## Ge5S2SeTe2 (#1), neutral vacancy on the germanium sublattice (VGe) (site 4 of 5), simulation box of 50 atoms
GGA-PBEsol results
max. displacement of host atoms: 0.538 Å

## Fe6Pt3PdNi2 (#123), chromium substituting for iron (CrFe) (site 1 of 3), 8.33% Cr doping
GGA-PBEsol results
remark: doubtful
unit-cell parameter a: 2.634 Å
c lattice constant: 21.74 Å
average bond length at the dopant site (12 nearest neighbors): 2.590 Å
ΔV/V (per-atom volumes): 0.025 %

## ZrNi3Zn2 (#164)
AM05 results
remark: doubtful: it includes the strain energy of another functional's geometry
formation enthalpy: -0.36 eV/atom

## Zr6C5O (#12)
GGA-PBEsol results
B0: 234 GPa

## HfGe2 (C2/c), Sn substituting for Ge (8-fold site), 1 in 20
HSE results
density of electronic states g(E) within roughly 0.4 eV on either side of the Fermi level: 0.237 states/eV per atom

## Fe2Pt5Ni3 (#123), iridium substituting for platinum (IrPt) (site 2 of 3), 20% Ir doping
r²SCAN results
density of electronic states g(E) within roughly 0.4 eV on either side of the Fermi level: 0.891 states/eV per atom
spin polarization near the Fermi level: -45.40 %
total magnetization of the cell: 11.57 Bohr magnetons
maximum local spin moment: 3.309 Bohr magnetons

## Mn3Co4Si (I4/mmm), As substituting for Si, 1 in 4
GGA-PBEsol results
energy of substitution: 1.12 eV

## Al4Sb3P (#74)
mBEEF results
remark: doubtful: it includes the strain energy of another functional's geometry
formation enthalpy: -0.30 eV/atom

## TaWN (#157)
MS-PBEl results
density of electronic states g(E) within roughly 0.4 eV on either side of the Fermi level: 0.464 states/eV per atom

## Mo3Al2C (P4132), Cr substituting for Mo, 1 in 12
PBEsol+SOC results
density of electronic states g(E) within roughly 0.4 eV on either side of the Fermi level: 0.652 states/eV per atom
total magnetization of the cell: 1.591 Bohr magnetons
maximum local spin moment: 1.461 Bohr magnetons
largest single-atom μ_orb (magnitude): 0.006 Bohr magnetons

## AcPtI, bromine substituting for iodine (BrI) in a sheet, 25% Br doping
HSE12 results
remark: doubtful
IP: 4.95 eV

## Ta10W (#12), (001) slab, 12.3 Å thick
PET-OMat-S (machine-learned potential) results
surface energy σ: 2.57 J/m²

## Rh3Co13 (#187), copper substituting for rhodium (CuRh) (site 1 of 2), on 1 of 9 sublattice sites
r²SCAN results
density of electronic states g(E) within roughly 0.4 eV on either side of the Fermi level: 0.819 states/eV per atom
spin polarization near the Fermi level: -65.01 %
total magnetization of the cell: 80.36 Bohr magnetons
maximum local spin moment: 2.057 Bohr magnetons

## PdSnSe4 (#12), ultrathin sheet, 2-layer slab
r²SCAN results
computed Eg: 0.75 eV

## Pd2Au (#139), neutral gold-on-palladium antisite (AuPd), simulation box of 27 atoms
HSE results
density of electronic states g(E) within roughly 0.4 eV on either side of the Fermi level: 0.678 states/eV per atom

## Ni3Cu4 (#12)
PET-OMat-S (machine-learned potential) results
minimum optical phonon frequency ω_min at the Γ point (imaginary modes negative): 118.6 1/cm

## Pd7SnP2 (#69), (110) slab, 7.9 Å thick
r²SCAN+D3(BJ) results
computed Eg: 0.00 eV

## CoGa4Al (#140), neutral vacancy on the gallium sublattice (VGa), pure-element reservoirs, 24-atom supercell
SOGGA11 results
remark: doubtful: it includes the strain energy of another functional's geometry
ΔEf: 0.32 eV

## In2Al3Sb5 (#119), phosphorus substituting for antimony (PSb) (site 2 of 3), on 1 of 15 sublattice sites
HSE results
computed widest gap in the density of states around EF: 1.367 eV
computed energy of the lowest unoccupied state relative to the highest occupied state: 1.367 eV

## Y2NiP (#38), (010) slab, 11.6 Å thick
r²SCAN results
average nearest-neighbor distance ⟨dNN⟩: 2.602 Å
slab thickness between the outermost nuclei: 9.863 Å
shortest interatomic distance: 2.258 Å

## Mg2Zn3S3O2 (#1)
GGA-PBEsol results
mean electronic dielectric constant ε∞: 5.135
long-wavelength refractive index n∞ averaged over polarisation directions: 2.266

## PtPd6Au2 (#12), (100) slab, 12.5 Å thick
LDA results
remark: doubtful: it includes the strain energy of another functional's geometry
surface energy σ: 2.18 J/m²

## Mn2SbVO6 (#14)
GGA-PBEsol results
remark: not the ground state
magnetic moment: 1.20 μB per atom

## α-V2O5, copper substituting for vanadium (Cu_V), on 1 of 8 sublattice sites
PBE0 results
computed energy of the lowest unoccupied state relative to the highest occupied state: 2.546 eV
total magnetization of the cell: 2 Bohr magnetons
maximum local spin moment: 1.327 Bohr magnetons